Formula, Symmetry, Functional, Calculated E_gap [eV]
Ba₃SiO₅, "P-43m, #215", hybrid DFT (HSE06), 4.4
Cu₄Co₂Ni₅, "Cm, #8", hybrid DFT (HSE06), 0.0